monoclinic GeNi₄Si₂SnTi₄ [No. 6]
functional: revPBE
remark: doubtful: it includes the strain energy of another functional's geometry
energy of mixing from Ti2Ni2GeSi and Ti2Ni2SnSi in the Pmn21 structure: 10.99 meV/atom